Simulation summary

Formula  Space group  Method  Result  experiment
BaAc2Th2O8  R-3m, no. 166  r²SCAN  calculated density 8.83 g/cc; decomposition energy ΔEd (compound minus competing phases) 18 meV atom⁻¹; atomization energy per atom 7.09 eV per atom  -
TlAg2AsSe4  I-42m, no. 121  r2SCAN+rVV10  calculated density 6.51 g/cc; atomization energy per atom 2.99 eV per atom  -
InI  Cmcm  GGA-PBE  calculated density 5.12 g/cc; decomposition energy ΔEd (compound minus competing phases) -64 meV atom⁻¹; atomization energy per atom 2.30 eV per atom  density = 5.32 g/cm³ (orthorhombic, 298 K), cohesive energy = 2.35 eV per atom
Fe5Ti3O12  P1  r2SCAN+U  calculated density 4.87 g/cc; decomposition energy ΔEd (compound minus competing phases) 17 meV atom⁻¹  -
Y3Rh  Pnma, no. 62  GGA-PBE  calculated density 5.64 g/cc; decomposition energy ΔEd (compound minus competing phases) -6 meV atom⁻¹; atomization energy per atom 5.08 eV per atom; density of states at the Fermi level 1.30 per eV per atom  -
AgMnF4  P-1, no. 2  r2SCAN+rVV10  calculated density 5.34 g/cc; atomization energy per atom 3.99 eV per atom  -
C3H3S2Br  Cmcm, no. 63  r2SCAN+D4  calculated density 2.11 g/cc; decomposition energy ΔEd (compound minus competing phases) 141 meV atom⁻¹  -
Cs5GdO4  Cm, no. 8  GGA-PBE  calculated density 4.86 g/cc; decomposition energy ΔEd (compound minus competing phases) -11 meV atom⁻¹; atomization energy per atom 3.60 eV per atom  -
CsAlSnSe3  Cmc21, no. 36  GGA-PBE  calculated density 4.27 g/cc; decomposition energy ΔEd (compound minus competing phases) 5 meV atom⁻¹; atomization energy per atom 3.41 eV per atom  -
FeCoAl2  I4/mmm, no. 139  r²SCAN  calculated density 5.88 g/cc; decomposition energy ΔEd (compound minus competing phases) 21 meV atom⁻¹; atomization energy per atom 4.51 eV per atom; density of states at the Fermi level 0.22 per eV per atom  -
TiPdAl  Cmcm, no. 63  GGA-PBE  calculated density 6.32 g/cc; decomposition energy ΔEd (compound minus competing phases) 78 meV atom⁻¹; atomization energy per atom 4.74 eV per atom; density of states at the Fermi level 0.92 per eV per atom  -
AgCrF5  Pmmm, no. 47  r2SCAN+U  calculated density 4.34 g/cc; density of states at the Fermi level 0.035 per eV per atom  -
Cu2ZnSiTe4  I-4  r2SCAN+rVV10  calculated density 5.80 g/cc; atomization energy per atom 3.31 eV per atom  Cu2ZnSiTe4 (tetragonal): density = 5.795 g/cm³ (from X-ray cell)
Cs2ZnSnO4  I-4, no. 82  r2SCAN+rVV10  calculated density 5.57 g/cc; decomposition energy ΔEd (compound minus competing phases) 53 meV atom⁻¹; atomization energy per atom 4.00 eV per atom  -
Rb2BeMnO4  C2  GGA-PBE  calculated density 4.19 g/cc; decomposition energy ΔEd (compound minus competing phases) 106 meV atom⁻¹; atomization energy per atom 4.51 eV per atom  -
Fr2Rb2V3F10  C2/m, no. 12  r2SCAN+U  calculated density 5.09 g/cc; decomposition energy ΔEd (compound minus competing phases) 42 meV atom⁻¹  -
YOI  P4/nmm  r2SCAN+rVV10  calculated density 5.44 g/cc; decomposition energy ΔEd (compound minus competing phases) -121 meV atom⁻¹; atomization energy per atom 5.93 eV per atom  -
barium chromate(V)  R-3m, no. 166  r²SCAN  calculated density 5.25 g/cc; decomposition energy ΔEd (compound minus competing phases) -35 meV atom⁻¹; atomization energy per atom 5.48 eV per atom; density of states at the Fermi level 0.10 per eV per atom  density = 5.25 g/cm³ (hexagonal, 298 K)
calcium dicarbide  P3121, no. 152  r²SCAN  calculated density 2.21 g/cc; decomposition energy ΔEd (compound minus competing phases) 94 meV atom⁻¹; atomization energy per atom 5.91 eV per atom  CaC2 (tetragonal, I4/mmm): density = 2.22 g/cm³ (298 K)
V2N3  P-3m1, no. 164  r²SCAN  calculated density 4.44 g/cc; decomposition energy ΔEd (compound minus competing phases) 352 meV atom⁻¹; atomization energy per atom 5.48 eV per atom; density of states at the Fermi level 0.41 per eV per atom  -
La5CAs3  P63/mcm, no. 193  r²SCAN  calculated density 6.53 g/cc; atomization energy per atom 5.21 eV per atom; density of states at the Fermi level 0.63 per eV per atom  -
W2Fe5Al3  R-3m, no. 166  r²SCAN  calculated density 9.41 g/cc; atomization energy per atom 5.10 eV per atom; density of states at the Fermi level 0.44 per eV per atom  -
PrZn3  Pnma, no. 62  GGA-PBE  calculated density 6.98 g/cc; decomposition energy ΔEd (compound minus competing phases) 4 meV atom⁻¹; density of states at the Fermi level 0.79 per eV per atom  -
La2O2NF  C2/m, no. 12  r²SCAN  calculated density 5.42 g/cc; decomposition energy ΔEd (compound minus competing phases) 39 meV atom⁻¹; atomization energy per atom 6.44 eV per atom  -
Ag5Pb2O6  P3  r²SCAN  calculated density 8.78 g/cc; decomposition energy ΔEd (compound minus competing phases) 107 meV atom⁻¹; atomization energy per atom 3.31 eV per atom; density of states at the Fermi level 0.29 per eV per atom  -
H3BO3  P6/m  GGA-PBE  calculated density 1.11 g/cc; decomposition energy ΔEd (compound minus competing phases) -15 meV atom⁻¹; atomization energy per atom 4.76 eV per atom  H3BO3 (P-1): cohesive energy = 4.527 eV per atom (298 K, enthalpy of atomisation at 298.15 K); H3BO3 (triclinic, P-1): density = 1.5 g/cm³ (298 K)
NiZr(BO3)2  R-3, no. 148  GGA-PBE  calculated density 4.46 g/cc; decomposition energy ΔEd (compound minus competing phases) 60 meV atom⁻¹; atomization energy per atom 6.54 eV per atom  -
CaLa3Sb2Te3  P63/mcm, no. 193  GGA-PBE  calculated density 6.54 g/cc; decomposition energy ΔEd (compound minus competing phases) 94 meV atom⁻¹; atomization energy per atom 4.39 eV per atom; density of states at the Fermi level 0.42 per eV per atom  -
lead(II) titanate  P4mm, no. 99  vdW-DF-cx  calculated density 8.05 g/cc; decomposition energy ΔEd (compound minus competing phases) -51 meV atom⁻¹  density = 7.9 g/cm³ (single crystal)
BaSrLuTaO6  I-4, no. 82  r²SCAN  calculated density 7.88 g/cc; decomposition energy ΔEd (compound minus competing phases) 14 meV atom⁻¹; atomization energy per atom 6.79 eV per atom  -
SmAu2Ge2  I4/mmm  GGA-PBEsol  calculated density 11.65 g/cc; density of states at the Fermi level 0.26 per eV per atom  -
titanium monohydride  R-3m, no. 166  r²SCAN  calculated density 4.08 g/cc; atomization energy per atom 3.87 eV per atom; density of states at the Fermi level 0.766 per eV per atom  -